Calculations on hexagonal Zr₃NiIrPdAl₃ [P6̄, hexagonal] with r2SCAN yield an interband ε2 (3 eV) of 15 and an interband ε2 (5 eV) of 10.

Calculations on the 99Ru Mössbauer spectrum of orthorhombic PrRuSn [Pnma, orthorhombic] with r2SCAN yield an isomer shift against Ru metal (Ru) of -0.48 mm/s, a quadrupole coupling (Ru) of 0.57 mm/s, a field gradient Vzz (Ru) of 7.30 ×10²¹ V/m² and a field gradient's asymmetry (Ru) of 0.31.

Calculations on NaLi2VS4 [I-42m] with r2SCAN yield a field gradient Vzz (S) of 2.36 ×10²¹ V/m², a field gradient's asymmetry (S) of 0.16, a quadrupole coupling size (S) of 3.96 MHz and a highest NQR line (S) of 1.99 MHz.

With r2SCAN+rVV10 shifted to the HSE06 gap, we obtain for C10H18O4 [P-1] a refractive index at long wavelengths of 1.56, an electronic permittivity of 2.44, a refractive index at 589 nm of 1.57, a birefringence at long wavelengths of 0.103, a birefringence at 589 nm of 0.108 and a Abbe number of 72.

Calculations on Co2CrIn [Fm-3m] with r2SCAN yield an electrons per atom (filled shells, Co 3d) of 7.9, a band centre from the Fermi level (filled shells, Co 3d) of -1.83 eV, an electrons per atom (filled shells, Cr 3d) of 5.1, a band centre from the Fermi level (filled shells, Cr 3d) of -1.66 eV, an electrons per atom (filled shells, In 5s) of 1.2 and a band centre from the Fermi level (filled shells, In 5s) of -6.66 eV.

With r2SCAN+rVV10, we obtain for triclinic C₁₈H₂₀N₆O₆ [P1̄, triclinic] a volume of 9.0 Å³ per atom.

With r2SCAN, we obtain for Hf3Ti3CoAs2 [P-62m] a states at the Fermi level per eV per atom of its element (Hf 5d) of 0.69, a states at the Fermi level per eV per atom of its element (Ti 3d) of 1.12, a states at the Fermi level per eV per atom of its element (Co 3d) of 0.75, a states at the Fermi level per eV per atom of its element (As 4s) of 0.006 and a states at the Fermi level per eV per atom of its element (As 4p) of 0.048.

With r2SCAN, we obtain for tetragonal SrIrPtAl₂ [P4/nmm, tetragonal] an elastic constant (C11) of 175 GPa, an elastic constant (C12) of 73.8 GPa, an elastic constant (C13) of 85.4 GPa, an elastic constant (C33) of 151 GPa, an elastic constant (C44) of 44.7 GPa and an elastic constant (C66) of 47.6 GPa.